Formula & Symmetry & Functional & Remark & ω_max(Γ) [cm⁻¹] \\
\hline
tetragonal K2NbCl6 & P4/mnc & PBEsol+U & has imaginary modes; without LO-TO splitting & 325 \\
NdTeCl & P4/nmm & r2SCAN+rVV10 & without LO-TO splitting & 259 \\
rhombohedral KPt2S3 & R-3m & DFT-r2SCAN & without LO-TO splitting & 353 \\
orthorhombic SiSeS & Cmmm & r2SCAN+rVV10 & without LO-TO splitting & 597 \\
monoclinic AgSeF5 & Cc & DFT-r2SCAN & has imaginary modes; without LO-TO splitting & 685 \\
cubic USi3 & Pm-3m & DFT-r2SCAN & without LO-TO splitting & 307 \\
tetragonal Nd2AlO3N & I4mm & DFT-r2SCAN & without LO-TO splitting & 712 \\
monoclinic Cu2InGaTe2Se2 & C2 & r2SCAN+rVV10 & without LO-TO splitting & 216 \\